First-principles data

Formula & Case & Method & Remark & Result \\
\hline
F-43m phase of GaSb with Mg-for-Ga substitution at 6.25% of the Ga positions (doping level 1.1×10²¹ cm⁻³) & without spin-orbit coupling, r2SCAN+rVV10 cell size and shape kept as before doping, periodically spaced neutral dopants & HSE06 on r2SCAN geometries & not checked against measurements & dopant scattering potential for holes (rms matrix element times cell volume, between states 0.73 Å⁻¹ apart and 0.32 eV from the band edge) 63 eV Å³ \\
clean Ru(0001) & band of the C-O stretch of O bonded to C and Ru (2 modes per cell) at the reacting site after the step W(CO)5* → W(CO)4* + CO* (earlier: W(CO)6 dissociates at its bond to CO), slab model with a cell area of 1.0 nm² & r2SCAN+rVV10 & such values missed their lab check in r2SCAN+rVV10; the product may have lower forms & harmonic wavenumber (intensity-weighted mean) 1530 cm-1 \\
Ta-doped In$_{2}$O$_{3}$ (Ia-3, 4.8×10²⁰ cm⁻³, 1.56% of In sites substituted) & neutral dopant in a periodic supercell, site coordinated by 6 O, undoped r2SCAN lattice parameters, site symmetry 2, without SOC & r²SCAN & not checked against measurements; another form is close in energy, and other methods may prefer it & Fermi level above the conduction band edge 1.188 eV \\
the reaction SiHCl3* → SiCl3* + H* on Co/Si-terminated CoSi(100) precovered with 3.4 CO per nm² & 1.17 nm² cell & harmonic transition-state theory on RPBE//rev-vdW-DF2 & an adsorbed state may be short-lived; an earlier saddle may be higher; may be too fast, as any rise to the separated fragments isn't counted & log10 of the forward rate constant in s⁻¹ (200 °C) 5.1; log10 of the forward rate constant in s⁻¹ (300 °C) 6.4; log10 of the forward rate constant in s⁻¹ (400 °C) 7.3 \\